An iridium substitutional on copper (Ir_Cu) in delafossite CuInO₂ (1 of 13 replaced) was studied in r2SCAN+D3(BJ)-ATM, where its computed largest energy gap near the Fermi level equals 0.253 eV and its computed electronic gap between occupied and empty levels equals 0.253 eV.

Within r²SCAN, a tellurium substitutional on arsenic (Te_As) (site 2 of 2) in Ga₇P₃As₄ (space group R3) (1 of 8 replaced) (remark: doubtful) is found to have a substitutional energy of 1.44 eV.